Simulation summary

| Compound | Space group | Functional | Magnetic moment per atom [μB per atom] | experiment |
|---|---|---|---|---|
| CuRuO3 | Im-3, No. 204 | r2SCAN | 0.3 | - |
| MnVO3-I | - | r²SCAN+U+rVV10 | 0.0 | - |
| AgHgSbSeS2 | Cmc2_1, No. 36 | r²SCAN+rVV10 | 0.0 | - |
| IrBi2 | P2_1/c, No. 14 | PBE | 0.0 | - |
| Si2H4Cl3 | P1, No. 1 | r²SCAN+D4 | 0.0 | - |
| MgFe3O6 | R3, No. 146 | r²SCAN+U | 0.4 | - |
| Ti2VSi4Sb2 | Cmcm | PBE | 0.0 | - |
| Y2NiFeO6 | P21/c | r2SCAN | 0.0 | - |
| RaPdI4 | P2_1/c, No. 14 | r²SCAN+rVV10 | 0.0 | - |
| RbMnFeS3 | C2/m, No. 12 | r2SCAN | 0.0 | - |
| NaMoF4 | P2/c, No. 13 | PBE | 0.0 | - |
| N2IO6Br | P1 | rev-vdW-DF2 | 0.0 | - |
| CsRbPdI6 | F-43m, No. 216 | HSEsol | 0.0 | - |
| MgAl2S4 | R3m | r2SCAN | 0.0 | - |
| SO3 | Cc | r2SCAN | 0.0 | - |
| LaAgSnSe3 | P3m1, No. 156 | r²SCAN+rVV10 | 0.0 | - |
| Li3Pd | Fm-3m, No. 225 | r2SCAN | 0.0 | - |
| K2TlCl3 | Cmmm, No. 65 | PBE0 | 0.0 | - |
| ScZrTi2N5 | Cm, No. 8 | r2SCAN | 0.0 | - |
| Hf5Sn2S12 | P2/m, No. 10 | PBE | 0.0 | - |
| Nb2VC2 | Immm | r2SCAN | 0.0 | - |
| PbSO4 (lead sulphate) | I4_1/a, No. 88 | r2SCAN | 0.0 | - |
| Pd2Au7P | P-6m2, No. 187 | r2SCAN | 0.0 | - |
| BaMgMnBi2 | Pnma, No. 62 | r2SCAN | 0.0 | - |
| SrIr4B4 | P4_2/n, No. 86 | PBE | 0.0 | - |
| Rb2KYBr6 | P4_2/m, No. 84 | r²SCAN+rVV10 | 0.0 | - |
| CsRbNa2O2 | P4/nmm, No. 129 | r2SCAN | 0.0 | - |
| Li5V2Mo3O10 | P1, No. 1 | r²SCAN+U+rVV10 | 0.0 | - |
| Li2ZnSn | F-43m, No. 216 | PBE | 0.0 | - |
| Y2Hf2O7 (yttrium hafnate) | Amm2, No. 38 | r2SCAN | 0.0 | - |
| TlAg4CuSe3 | P2, No. 3 | r2SCAN | 0.0 | - |
| Fe3Al (triiron aluminide) | Fm-3m, No. 225 | PBE | 1.5 | saturation moment per atom 1.3 μB |